DFT results

We ran DFT-LDA on A7 P (space group R-3m) (+0.5% uniaxial strain along [1-100]) and found that its density of states within about 0.2 eV of the Fermi energy is 0.180 states/eV per atom and its mean Fermi velocity ⟨vF⟩ is 6.319 10⁵ m/s.
When Sc3InO (space group Pm-3m) (+1% uniaxial strain along [111]) is calculated with OFR2, the density of states within about 0.2 eV of the Fermi energy is 0.668 states/eV per atom, the strain-induced change in total energy is 0.849 meV/atom and the tension-positive uniaxial stress is 1.700 GPa.
We ran mTASK on Tl2NiH4 (space group I4/mmm) and found that its density of states within about 0.2 eV of the Fermi energy is 0.162 states/eV per atom.
When MoNi3 (space group Pmmm) is calculated with LDA (VWN), the density of states within about 0.2 eV of the Fermi energy is 1.052 states/eV per atom and the mean Fermi velocity ⟨vF⟩ is 2.830 10⁵ m/s.
When CaIr2Pb7 (space group I4/mmm) is calculated with HSE06 hybrid DFT, the density of states within about 0.2 eV of the Fermi energy is 0.426 states/eV per atom.
We ran r2SCAN+rVV10 on Ba2TiSnS6 (space group P4mm) (-0.8% biaxial strain in the (001) plane) and found that its density of states within about 0.2 eV of the Fermi energy is 0.178 states/eV per atom.
When ordered Ge1.5Si1.5C2 (space group R3m) (pressurized to 1 GPa) is calculated with DFT-LDA, the density of states within about 0.2 eV of the Fermi energy is 0.209 states/eV per atom.
When Fe3Co (space group Immm) (+3% biaxial strain parallel to (010)) is calculated with r2SCAN meta-GGA, the density of states within about 0.2 eV of the Fermi energy is 0.388 states/eV per atom, the mean Fermi velocity ⟨vF⟩ is 5.281 10⁵ m/s, the degree of spin polarisation around EF is -30.78 %, the maximum spin magnetic moment on a single atom is 2.930 μB, the strain-induced change in total energy is 20.67 meV/atom and the mean in-plane stress (negative in compression) is 8.935 GPa.
We ran SG4 on LaGa2 (space group P6/mmm) (uniaxial strain ε = -2% along [1-100]) and found that its density of states within about 0.2 eV of the Fermi energy is 0.569 states/eV per atom, its mean Fermi velocity ⟨vF⟩ is 4.560 10⁵ m/s, its strain-induced change in total energy is 4.729 meV/atom and its tension-positive uniaxial stress is -3.174 GPa.
When Ti2Nb2MoNi (space group P4mm) (-3% biaxial strain parallel to (110)) is calculated with EV93, the density of states within about 0.2 eV of the Fermi energy is 1.053 states/eV per atom.
When Nb3In (space group Pm-3n) (uniaxially strained by +1.5% along [110], zero transverse strain) is calculated with MS1, the density of states within about 0.2 eV of the Fermi energy is 1.476 states/eV per atom.
When Sc5Bi4Te (space group Immm) is calculated with r2SCAN meta-GGA, the density of states within about 0.2 eV of the Fermi energy is 0.296 states/eV per atom.